Computed values

DFT-PBEsol gives Ge3HfO8 in P2/m a static dielectric constant of 16.6.
PET-OMAD-S (machine-learned potential) gives ZrTiC2 in P-6m2 a ΔE_f of -0.77 eV per atom.